{"formula": "quartz (silica)", "sg": "P3₂21", "case": "(C_Si–Cuᵢ) defect complex, global-minimum configuration found for each charge state", "xc": "HSEsol", "remark": "the supercell may bias an open shell's anisotropy; not checked against measurements", "biaxial strain coefficient of the formation energy ((001) plane, tensile strain positive) in charge state +2, Fermi energy at the valence-band maximum [meV/%]": 37, "dE_f/dε for uniaxial stress ∥ [100] (ε > 0 in tension, q = +2, E_F = E_VBM, min. over orientations) [meV/%]": -9, "maximum strain derivative of the defect formation energy over orientations, uniaxial tension along [100], charge state +2, Fermi level at the VBM [meV/%]": 40}
{"formula": "gas-phase dissociative ionization e⁻ + ScHEt2 → ScHEt⁺ + C2H5 + 2 e⁻", "xc": "ωB97M-V//ωB97X-D3(BJ)", "remark": "not checked against measurements", "thermochemical threshold at 0 K [eV]": 8.72}
{"formula": "hexafluoroacetylacetone (enol) adsorbed on bare amorphous InGaZnO4", "case": "coverage 0.86 per nm², reacted: split into C5HO2F6 (on In and Zn) and H (on O), 1 O-H bond opened", "xc": "RPBE-D3//r2SCAN+rVV10", "remark": "not checked against measurements; one small patch, and a learned potential made the glass; other products may be lower", "ΔE_ads, reactive, from the gas phase (exothermic < 0) [eV]": -1.85}
{"formula": "bare Ir(111)", "case": "reacted SiMe3Cl (split into C3H9Si (on Ir) and Cl (on Ir)), coverage 0.98 per nm²", "xc": "r2SCAN on r2SCAN+rVV10 geometries", "remark": "other products may be lower", "adsorbate-modified work function [eV]": 4.99}
{"formula": "AlHMe2 adsorbed on Ru(0001), with a full layer of H in fcc hollows", "case": "coverage 0.99 per nm², intact", "xc": "r2SCAN+rVV10", "remark": "a bond of the surface opens", "shortest bond from adsorbate Al to surface Ru [Å]": 2.70, "shortest bond from adsorbate H to surface Ru [Å]": 1.67, "largest Al-H bond length change upon adsorption [Å]": 0.220, "largest Al-C bond length change upon adsorption [Å]": 0.021}
{"formula": "CoSi thermal ALD with alternating Co(CH₂CHCH₂)(CO)₃ and SiH₃CH₃ pulses, Co(CH₂CHCH₂)(CO)₃ first, on CoSi(100) with mixed Co–Si termination", "case": "doses: 10 Pa for 2 s then 100 Pa for 10 s, with 5 s purges", "xc": "a mean-field microkinetic model on RPBE//rev-vdW-DF2 (worse than guessing on published processes)", "remark": "this model missed its lab check; growth from the precursor alone may be false; the model has no sink for the precursor's carbon, so any that stays limits growth; no growth of CoSi, with solid C favoured; that may be false, as this functional puts deposition too far uphill; not yet steady", "net areal density of Co atoms added per cycle at 100 °C [atoms/nm²]": 0.0060, "net areal density of Si atoms added per cycle at 100 °C [atoms/nm²]": 0.012}
{"formula": "vacancy-compensated Mg-doped zinc-blende Al₀.₆₇Sc₀.₃₃N (6.25% of cation sites substituted, 2.08% of N sites vacant)", "case": "zero stress, one Al₂₉Sc₁₆Mg₃N₄₇ special quasirandom structure (SQS)", "xc": "DFT (LDA)", "remark": "not checked against measurements", "a-axis lattice constant [Å]": 4.527}
{"formula": "a-InGaZnO (In:Ga:Zn = 3:1:1)", "case": "O atom (of a hydroxyl; neighbours Zn at 2.12 Å (which has 4 O), In at 2.22 Å (6 O), In at 2.23 Å (5 O); H at 0.975 Å; 0.97 Å from the defect) at interstitial H (charge +1; as a hydroxyl; nearest metals In at 2.5 Å, Zn at 2.6 Å, In at 2.8 Å, In at 2.8 Å and Zn at 2.8 Å), smeared by 1 eV, energy axis anchored to the peak position measured for ZnO", "xc": "r2SCAN with half a core hole", "remark": "not checked against measurements; a learned potential made the glass; includes a lasting rearrangement of the glass", "O K-edge absorption cross section at the 1st of 3 peaks [Mb]": 1.04, "O K-edge absorption cross section at the 2nd of 3 peaks [Mb]": 0.87, "maximum cross-section of the 3rd of 3 peaks in the O K-edge absorption spectrum [Mb]": 1.15}
{"formula": "Bi4 cluster adsorbed on the clean (1̄11) surface of monoclinic HfO₂", "case": "putative global minimum, unreacted with the surface", "xc": "rev-vdW-DF2", "remark": "the same calculation in r2SCAN+rVV10 missed its lab check", "energy gain per atom on clustering of isolated adatoms (positive if clustering is favourable) [eV]": 1.43, "E_(N−1) + E_1 − E_N (adsorbed clusters and isolated adatom) [eV]": 2.05, "E_bind per atom, free-atom reference (positive = stable) [eV]": 2.50, "E_frag (2 + 2 atoms, fragments adsorbed) [eV]": 1.84}
{"formula": "beta-silicon nitride", "sg": "P6₃/m", "case": "Sb_N center, S = 1/2 center of charge +1 and roughly Cs symmetry, on the N site coordinated by 3 Si at 1.74 Å on average", "xc": "r2SCAN on HSE06 geometries", "remark": "this charge is never the stable one", "total spin population on the N atoms [electrons]": 0.44, "total spin population on the Sb atoms [electrons]": 0.35, "total spin population on the Si atoms [electrons]": 0.21}
{"formula": "gas-phase dissociative ionization e⁻ + FeCp(SiH3)(CO) → Fe(SiH3)(CO)⁺ + Cp + 2 e⁻", "xc": "B2GP-PLYP-D3(BJ)//ωB97X-D3(BJ)", "remark": "not checked against measurements; spin-contaminated; a ground state's spin is unsure", "thermochemical threshold at 0 K [eV]": 11.13}
{"formula": "fluorine substituted for oxygen at the head-to-tail 90° (101) domain boundary in tetragonal PbTiO₃", "case": "+1 charge state, defect on the (0, 0.5, 0.5) site of the nonpolar parent phase's unit cell, one defect for every 89 Å² of wall", "xc": "r2SCAN on r2SCAN+rVV10 geometries", "remark": "not checked against measurements; a lower bound", "pristine-wall migration barrier for the same area of wall [eV]": 0.047}
{"formula": "H-covered GaN(0001) surface", "case": "reaction SiH2(g) + H* → SiH3* (insertion in a surface bond) at a surface Ga atom, H adatoms at 0.75 per surface atom, 1.05 nm² cell", "xc": "transition-state theory on RPBE//r2SCAN+rVV10", "remark": "not checked against measurements", "common logarithm of the rate constant in s⁻¹ for the adsorbed reactant to cross the barrier at 700 °C": 10.3, "common logarithm of the rate constant in s⁻¹ for the adsorbed reactant to cross the barrier at 900 °C": 10.7, "common logarithm of the rate constant in s⁻¹ for the adsorbed reactant to cross the barrier at 1100 °C": 11.0}
{"formula": "interstitial H in amorphous In-Ga-Zn oxide (In:Ga:Zn = 5:1:3)", "xc": "hybrid DFT (HSE06)", "remark": "a learned potential made the glass; not checked against measurements; the RPA puts such levels lower in energy; some of its traps are shallow in r2SCAN, and may ionise in a larger cell", "standard deviation over samples of the +1/-1 occupancy level, each charge at its most stable site [eV]": 0.09}
{"formula": "freestanding (001)-oriented Hf₀.₅Zr₀.₅O₂ thin film 6 cation layers thick, cut from the ferroelectric orthorhombic Pca2_1 phase", "case": "polar axis c, Hf and Zr in alternate planes, 1×2 cell, with 2 × (OH⁻ added on the positive face and H⁺ added on the negative face), doped with 2 Y for Hf and 1 O vacancy per 53 Å² cell, dopants in the outermost cation layer at the polarization's positive face", "xc": "LDA on r2SCAN+rVV10 geometries", "remark": "not checked against measurements; includes a lasting rearrangement of the host", "E_sol vs. Y₂O₃ (bixbyite, consumed) and HfO₂ (monoclinic, released) [eV per Y]": -0.279}
{"formula": "Si(100) 2×1 with both atoms of every dimer bearing one Br", "case": "etch step (*Si)2(*SiBr)SiBr + HBr(g) → (*Si)(*SiBr)SiBr2 + *SiH (HBr breaking the Si-Si back bond), lateral cell area of 1.18 nm²", "xc": "RPBE//r2SCAN+rVV10", "remark": "not checked against measurements", "adsorption energy before reaction (negative if bound) [eV]": 0.09, "E_rxn at the lowest-energy site found, separated reactants → product [eV]": 1.52}
{"formula": "single Ti atom on unsupported 1H-phase MoS₂ monolayer with one Mo atom removed", "case": "at the site where it adsorbs", "xc": "r2SCAN+rVV10", "net atomic charge of Ti from Bader analysis [e]": 1.69, "local magnetic moment on the Ti atom from Hirshfeld partitioning [μ_B]": 0.00, "total magnetization [μ_B]": 0, "minimum Ti–S distance [Å]": 2.41, "minimum Ti–Mo distance [Å]": 3.19}
{"formula": "Cu(111) with no preadsorbed species", "case": "band of the bend of NH bonded to C and two Cu (the 3rd highest in wavenumber of 4 such; one mode per cell) at the reacting site after the step aniline → NHPh* + H* (aniline dissociates at a bond to H), lateral cell size 0.9 nm²", "xc": "r2SCAN+rVV10", "remark": "the product may have lower forms", "proportion of the band due to the named motion [%]": 49}
{"formula": "sigma-9 (221)[11̄0] symmetric tilt grain boundary in bcc Mo containing Cl", "case": "area per solute atom of 0.89 nm²", "xc": "DFT (r2SCAN)", "remark": "only its sign was checked against measurements", "Rice-Wang change in cleavage work per impurity atom (negative when embrittling), impurity at its minimum-energy site on either cleaved surface [eV]": -4.25, "solute-induced change in work of separation, with the solute at its most stable site on either fracture surface [J/m²]": -0.76}
{"formula": "gaseous SnMe(NMe2)3⁺", "case": "doublet, cation of: tris(dimethylamido)(methyl)tin", "xc": "ωB97X-D3(BJ)", "net atomic charge of tin in the Hirshfeld scheme [e]": 0.69, "methyl ligand charge (Hirshfeld) [e]": 0.00, "lowest charge on any dimethylamino ligand from Hirshfeld population analysis [e]": -0.05, "most positive Hirshfeld partial charge on a single N(CH3)2 ligand [e]": 0.41, "Hirshfeld spin density on Sn": 0.02, "spin population on the CH₃ ligand from Hirshfeld analysis": 0.00}
{"formula": "GaCuZr", "sg": "P6₃/mmc", "xc": "RPBE", "remark": "not checked against measurements; the lattice has imaginary phonons at 295 K in one or more functionals", "a-axis ρ₀λ figure of merit in the constant-mean-free-path approximation [×10⁻¹⁶ Ω m²]": 12.6, "ρ₀λ product along c (constant mean free path approximation) [×10⁻¹⁶ Ω m²]": 8.33, "orientation-averaged ρ₀λ figure of merit in the constant-mean-free-path approximation [×10⁻¹⁶ Ω m²]": 10.7}
{"formula": "wurtzite Al₀.₇₅Sc₀.₂₅N co-doped with Mg (4.17% of cation sites) and Si (4.17% of cation sites)", "case": "zero stress, one Al₃₂Sc₁₂Si₂Mg₂N₄₈ special quasirandom structure (SQS)", "xc": "r2SCAN+rVV10", "Al effective coordination number": 4.0, "average bond length l_av of Al [Å]": 1.900, "Si effective coordination number": 4.0, "average bond length l_av of Si [Å]": 1.779, "Sc effective coordination number": 4.0, "average bond length l_av of Sc [Å]": 2.074}
{"formula": "the aqueous cleavage of the Al-F bond of AlF2(H2O)3-F by HF", "case": "3 further explicit waters, etchant at 1 mol/L, a path on which the metal first binds the new group", "xc": "LC-ωPBE-D3(BJ)/SMD//B3LYP-D4", "remark": "this method missed its lab check", "ΔG_RC relative to isolated reactants (T = 25 °C) [kJ mol⁻¹]": 0.7, "ΔG‡(TS1) vs. separated reactants (Al–F formation + H transfer, 25 °C) [kJ mol⁻¹]": 26.2, "Gibbs free energy of the intermediate (bond intact, new non-water ligand on the metal) relative to the separated reactants at 25 °C [kJ mol⁻¹]": -4.6, "ΔG(separated reactants → TS2) for Al–F bond cleavage with transfer of hydrogen at 25 °C [kJ mol⁻¹]": 26.4, "G(product complex) − G(separated reactants) at 25 °C [kJ mol⁻¹]": 9.4}
{"formula": "neutral Na atom interacting with a neutral Cs atom in vacuum", "case": "pair potential normalized to the Coulomb repulsion of the bare nuclei, lowest electronic state obtained", "xc": "scalar-relativistic r2SCAN", "remark": "not checked against measurements", "screening function of the repulsive pair potential at 2 Å": 0.00101, "screening function of the repulsive pair potential at 2.2 Å": 0.000618, "screening function of the repulsive pair potential at 2.4 Å": 0.000374, "screening function of the repulsive pair potential at 2.6 Å": 0.000211, "screening function of the repulsive pair potential at 2.8 Å": 9.07e-05, "screening function of the repulsive pair potential at 3 Å": -3.3e-06}
{"formula": "the aqueous cleavage of the Ga-Sb bond of GaCl2(H2O)-SbH2 (a cluster model of GaSb) by acid hydrolysis with H3O⁺", "case": "3 further explicit waters, etchant at 1 mol/L, hydrolysis", "xc": "ωB97M-V/SMD//B3LYP-D4", "remark": "this method missed its lab check; the metal has fewer neighbors than in many solids, so may react far more easily than its film; the metal may hold too few waters; ωB97M-V's barriers on metals are below measured ones", "Gibbs energy of activation at 25 °C taken as the largest increase from the reactants or any preceding minimum [kJ mol⁻¹]": 90.8, "log10 of the reaction rate per bond in 1/s from the Eyring equation at 25 °C with 1 M etchant": -3.1}
{"formula": "titanium nitride (210) surface", "sg": "Fm3̄m", "case": "bulk cleaved between layers separated by 0.95 Å, 16.1 Å slab with Ti and N in each outermost layer, after relaxation in the 1×1 cell, N lying 0.94 Å inward of the outermost atom", "xc": "DFT (r2SCAN)", "remark": "r2SCAN probably overstates the clean faces' magnetism", "atomic displacement along the outward surface normal from the bulk-truncated position [Å]": 0.01, "in-plane displacement from the bulk position [Å]": 0.05, "QTAIM atomic charge [e]": -1.72, "minimum N-Ti distance [Å]": 1.893}
{"formula": "a-Al₂O₃ with 7.2 F/nm²", "case": "ligand transfer F* + SiCl3(CH3) → Cl* + SiFCl2(CH3), which hands Cl to a top Al atom (originally bonded to 2 O and 2 F), lateral cell area of 1.11 nm²", "xc": "transition-state theory on ωB97M-V//r2SCAN+rVV10", "remark": "r2SCAN+rVV10 missed its lab check on barriers; one patch of a glass that a learned potential made; the barrier may be largely the molecule's release from another site; the surface is metastable, as it has a lower form", "log10 of the rate per vacant site in s⁻¹ for barrier crossing from the gas phase, 1 Torr and 150 °C": -0.6, "log10 of the rate per vacant site in s⁻¹ for barrier crossing from the gas phase, 1 Torr and 250 °C": -0.4, "log10 of the rate per vacant site in s⁻¹ for barrier crossing from the gas phase, 1 Torr and 350 °C": -0.3, "lg(k/s⁻¹) at 150 °C, reactant already adsorbed": 3.1, "lg(k/s⁻¹) at 250 °C, reactant already adsorbed": 4.7, "lg(k/s⁻¹) at 350 °C, reactant already adsorbed": 5.8}